[PBEsol] TiMo3Ga2C2 [P3m1]: density of states within about 0.2 eV of the Fermi level = 0.449 states/eV per atom, shear modulus (Hill average) = 115.6 GPa, Young's modulus (Hill average) = 289.9 GPa, elastic constant C11 = 329.7 GPa, elastic constant C12 = 96.70 GPa, elastic constant C13 = 151.5 GPa
[PBEsol+D3] As2Se3, S substitutional on Se (3-fold site) in a sheet, 1 in 27 (remark: doubtful: it includes the strain energy of another functional's geometry): substitution energy = -0.06 eV